Computed values

Sc3MoN4 (P2/c) by r2SCAN+SOC (remark: doubtful: it includes the strain energy of another functional's geometry) => energy of formation -1.78 eV/atom
TaAl (I41/amd) by optB88-vdW (remark: doubtful: it includes the strain energy of another functional's geometry) => energy of formation -0.16 eV/atom; vs observed: TaAl (phase not stated): formation enthalpy -19.2 kcal/mol, or -0.416 eV/atom (298 K)
B6P5N (P-62m) by vdW-DF (remark: doubtful: it includes the strain energy of another functional's geometry) => energy of formation -0.12 eV/atom
AcTlSe2 (R-3m) by GGA-PBEsol => energy of formation -1.37 eV/atom
Cd2Zn2S3Te (R3m) by WC (remark: doubtful: it includes the strain energy of another functional's geometry) => energy of formation -0.52 eV/atom
Cd3Hg2Se2Te3 (Cm) by SCAN+rVV10 (remark: doubtful: it includes the strain energy of another functional's geometry) => energy of formation -0.35 eV/atom
SrCaMg4O6 (C2/m) by SevenNet-l3i5 (machine-learned potential) => energy of formation -2.65 eV/atom
Pd6AuSb2 (C2/m) by HSE (remark: doubtful: it includes the strain energy of another functional's geometry) => energy of formation -0.49 eV/atom
Ni3AuSb8 (R-3) by r²SCAN => energy of formation -0.14 eV/atom
Ag5Al2 (R-3m) by SevenNet-0 (machine-learned potential) => energy of formation -0.03 eV/atom
Heusler TaCo2Al by OFR2 (remark: doubtful: it includes the strain energy of another functional's geometry) => energy of formation -0.51 eV/atom
FeMnPtPd2Ni3 (Pm) by r²SCAN => energy of formation -0.11 eV/atom
Mn4Fe2Pd2Co3Ni (I4mm) by SevenNet-l3i5 (machine-learned potential) (remark: doubtful: it relaxed to a cell whose proportions differ from the given one's by over 8%) => energy of formation -0.06 eV/atom
LiSnAs (R-3m) by HSE (remark: doubtful: it includes the strain energy of another functional's geometry) => energy of formation -0.40 eV/atom
Sr2Au3Ga6 (P-62m) by HSE (remark: doubtful: it includes the strain energy of another functional's geometry) => energy of formation -0.51 eV/atom
FePt2Au3 (Cm) by GGA-PBEsol => energy of formation 0.03 eV/atom
HfNi4P2 (P42/mnm) by GGA-PBEsol => energy of formation -0.86 eV/atom
Te4O9 (R-3) by HSE (remark: doubtful: it includes the strain energy of another functional's geometry) => energy of formation -0.90 eV/atom
Na2AuSn3 (P63/mmc) by HSE (remark: doubtful: it includes the strain energy of another functional's geometry) => energy of formation -0.27 eV/atom
CaSiN2 (I-42d) by GGA-PBEsol => energy of formation -1.36 eV/atom
Ti6Sn2O (Fm-3m) by GGA-PBEsol => energy of formation -0.89 eV/atom
Mg2Si (P-62m) by r²SCAN => energy of formation -0.11 eV/atom; vs observed: Mg2Si (cubic, Fm-3m): formation enthalpy -63.59 kJ/mol
Pb4Si4Ge3C5 (Imm2) by WC (remark: doubtful: it includes the strain energy of another functional's geometry) => energy of formation 0.64 eV/atom
ordered Ta0.25Nb0.75Zn (I4mm) by SevenNet-0 (machine-learned potential) (remark: doubtful: it relaxed to a cell whose proportions differ from the given one's by over 8%) => energy of formation -0.04 eV/atom
TiTaMo2 (Cmcm) by r²SCAN => energy of formation -0.10 eV/atom
VNi2Si3 (P-4m2) by GGA-PBEsol => energy of formation -0.41 eV/atom
ScCuSnS3 (Cmc21) by GGA-PBEsol => energy of formation -1.06 eV/atom
Ba2SrO3 (Immm) by r2SCAN+D3(BJ) => energy of formation -2.88 eV/atom
CaIrFeGe2 (I-4m2) by HSE (remark: doubtful: it includes the strain energy of another functional's geometry) => energy of formation -0.44 eV/atom
Sc3HfCu2 (P4/mmm) by vdW-DF (remark: doubtful: it includes the strain energy of another functional's geometry) => energy of formation -0.17 eV/atom
TaW2Mo2Si10 (I4/mmm) by SevenNet-0 (machine-learned potential) => energy of formation -0.48 eV/atom
HgZn2S2Se (R3m) by vdW-DF3-opt1 (remark: doubtful: it includes the strain energy of another functional's geometry) => energy of formation -0.56 eV/atom